{"compound": "Sc2PbHfO6", "space_group": "R-3", "system": "at 3 GPa", "method": "rSCAN", "remark": "doubtful", "electron effective mass m* [m_0]": 0.84}
{"compound": "ordered Hf0.5Ti0.5B2", "space_group": "P6/mmm", "system": "+2.4% [0001] uniaxial strain", "method": "DFT-r2SCAN", "unit-cell parameter a [angstrom]": 3.072, "lattice constant c [angstrom]": 6.870, "crystal density [g/cm^3]": 7.976, "mean nearest-neighbor separation [angstrom]": 2.005, "shortest center-to-vertex distance in the B coordination polyhedron [angstrom]": 1.773, "longest B–X distance (X = first-shell neighbor) [angstrom]": 1.773}
{"compound": "SiPN3", "space_group": "Amm2", "method": "DFT-PBE", "volume [A^3/atom]": 11.1}
{"compound": "Sr2ZrTiO6", "space_group": "Fm-3m", "method": "DFT-PBE", "crystal density [g/cm^3]": 5.108, "mean nearest-neighbor separation [angstrom]": 2.161, "unit-cell parameter a [angstrom]": 8.111, "average nearest-neighbor distance at the 4-coordinate Sr site [angstrom]": 2.868}
{"compound": "HgAl2SiO6", "space_group": "P-3m1", "method": "PBE+D3(BJ)", "volume [A^3/atom]": 11.1}
{"compound": "scheelite-type PbWO4", "space_group": "I41/a", "system": "at 6 GPa", "method": "PW91", "calculated bandgap energy [eV]": 2.94, "experiment": "PbWO4 (scheelite, I41/a) at ambient pressure: band gap 3.9 eV"}
{"compound": "ordered As2S1.5Te1.5", "space_group": "R3m", "method": "MACE-MPA-0+D3(BJ) (machine-learned potential)", "E_form [eV per atom]": -0.08}
{"compound": "MgAg2SiTe4", "space_group": "Fmm2", "method": "DFT-PBEsol", "crystal density [g/cm^3]": 5.307, "mean nearest-neighbor separation [angstrom]": 2.625}
{"compound": "LiZnSb (lithium zinc antimonide)", "space_group": "P6_3mc", "system": "+2.4% [010] uniaxial strain", "method": "DFT (LDA)", "E(ε) − E(0) [meV atom⁻¹]": 2.586, "uniaxial stress σ (positive in tension) [GPa]": 1.914}
{"compound": "Sr3Ir2O7", "space_group": "C2/m", "method": "DFT-r2SCAN", "remark": "doubtful: it includes the strain energy of another functional's geometry", "E_form [eV per atom]": -1.99}
{"compound": "Sr3ZrTi2O9", "space_group": "P4/mmm", "system": "+0.8% biaxial strain in the (001) plane", "method": "MACE-MPA-0 (machine-learned potential)", "volume [A^3/atom]": 13.3}
{"compound": "TaS2 (tantalum disulfide)", "space_group": "R-3m", "system": "-0.5% (0001) biaxial strain", "method": "PBE+D3(BJ)", "calculated bandgap energy [eV]": 0.00}